First-principles data

compound & space group & system & functional & remark & theoretical minimum direct band gap [eV] & experiment \\
\hline
GeSi5N8 & Pm & under uniaxial strain of -1% in the [100] direction & PBE & - & 4.084 & - \\
AlCu2InO4 & P-3m1 & under biaxial strain of -2.4% in the (0001) plane & PBE+D3 & - & 1.369 & - \\
LaLuO3 & P3m1 & - & GW (G0W0 from PBE) & doubtful & 5.460 & LaLuO3 (perovskite, Pnma): optical gap = 5.6 eV \\
GeTiO2Se & Pmm2 & - & HSEsol & - & 0.794 & - \\
InPO4 & P3121 & - & r2SCAN & - & 3.893 & - \\
GaN & P63/mmc & - & PBE0@PBE & - & 3.559 & GaN (2H, P63mc): band gap = 3.44 eV (direct) \\
alpha-CsSnI3 & Pm-3m & +2.4% uniaxial strain along [111] & HSE06@PBE & - & 0.839 & - \\
GaAl2As3 & Imm2 & under biaxial strain of +1% in the (001) plane & PBE+D3(BJ) & - & 1.261 & - \\
Mg2PbZn3Te6 & P3m1 & in the Mg2HgZn3Te6 lattice & HSE06@PBE & - & 1.669 & - \\
SiAsCl & Ima2 & pressurized to 1 GPa & HSE06@PBE & - & 1.643 & - \\
CdS & P63mc & in the CdSe lattice & HSE06 & - & 1.497 & unstrained CdS (wurtzite, P63mc): band gap = 2.42 eV (at Γ) \\
InAlSb2 & P-4m2 & +2% biaxial strain in the (110) plane & revPBE & - & 0.337 & - \\